First-principles data

## extra Si atom at an interstitial site near the SiO2/Si3N4 interface, 6.6 Å into the amorphous Si3N4 from interface 2, bonded to 4 N at charge +4, bonded to 1 H + 2 N + 1 Si at charge -2
DFT-HSE06 results
remark: one site in one model; a metastable level; its rebonding leaves an atom further out short of a bond; the defect moves or rebonds away from this site; not converged with the cell's size; this method missed its lab check
transition level above valence band of amorphous SiO2 (+1/0): 4.05 eV
transition level below conduction band of amorphous SiO2 (+1/0): 3.42 eV